Calculations on a Ga atom (bonded to 4 O; 3.93 Å from the defect) at an O vacancy (charge 0; the missing O was bonded to 2 Ga and 1 Zn; nearest metals Ga at 1.3 Å, Zn at 1.9 Å, Ga at 2.5 Å, Ga at 3.1 Å and Zn at 3.4 Å) in amorphous InGaZnO4 with r2SCAN (remark: such values missed their lab check; a learned potential made the glass) yield a quadrupole coupling C_Q of ⁷¹Ga of -11.1 MHz and a field-gradient asymmetry η of 0.20.